Simulation summary

Task: estimate the r2SCAN+rVV10 result for the reaction O-[C3H9Si]* + GaCl3 → O-GaCl2* + [C3H9Si]Cl at a full inhibitor layer of (dimethylamino)trimethylsilane (bound by SiMe3(NMe2) + H* → SiC3H9* + C2H7N; 2.7 per nm²), less one molecule per cell, on amorphous Al2O3 with 7.2 OH/nm² (1.11 nm² supercell) (remark: one patch of a glass that a learned potential made; the slab has a lower form).
Answer: reacting Si-Cl distance at the transition state 2.38 Å, reacting Ga-O distance at the transition state 1.81 Å, reacting Si-O distance at the transition state 2.16 Å and reacting Ga-Cl distance at the transition state 2.27 Å

Task: estimate the r2SCAN+rVV10 result for the reaction O-[C3H9Si]* + MoO2Cl2 → O-MoO2Cl* + [C3H9Si]Cl at a full inhibitor layer of (dimethylamino)trimethylsilane (bound by SiMe3(NMe2) + H* → SiC3H9* + C2H7N; 2.8 per nm²), less one molecule per cell, on amorphous SiO2 with 4.1 OH/nm² (1.45 nm² supercell) (remark: one patch of a glass that a learned potential made; the slab has a lower form).
Answer: reacting Si-Cl distance at the transition state 2.52 Å, reacting Mo-O distance at the transition state 2.10 Å, reacting Si-O distance at the transition state 2.14 Å and reacting Mo-Cl distance at the transition state 2.47 Å

Q: What does r2SCAN+rVV10 give for the reaction O-[C5H13O2Si]* + MoCl5 → O-MoCl4* + [C5H13O2Si]Cl at a full inhibitor layer of trimethoxy(propyl)silane (bound by Si(nPr)(OMe)3 + H* → SiC5H13O2* + CH4O; 1.8 per nm²) on TiN(111) terminated by a full O overlayer where the next N plane would sit, with one H per three O (1.62 nm² supercell)?
A: The reacting Si-Cl distance at the transition state is 3.02 Å, the reacting Mo-O distance at the transition state is 2.72 Å, the reacting Si-O distance at the transition state is 3.42 Å and the reacting Mo-Cl distance at the transition state is 3.44 Å.

Task: estimate the r2SCAN+rVV10 result for the reaction O-[C4H12NSi]* + HfCl4 → O-HfCl3* + [C4H12NSi]Cl at a full inhibitor layer of bis(dimethylamino)dimethylsilane (bound by SiMe2(NMe2)2 + H* → SiC4H12N* + C2H7N; 3.1 per nm²), less one molecule per cell, on amorphous Ta2O5 with 4.7 OH/nm² (1.27 nm² supercell) (remark: one patch of a glass that a learned potential made; the slab has a lower form).
Answer: reacting Si-Cl distance at the transition state 2.57 Å, reacting Hf-O distance at the transition state 2.10 Å, reacting Si-O distance at the transition state 2.21 Å and reacting Hf-Cl distance at the transition state 2.46 Å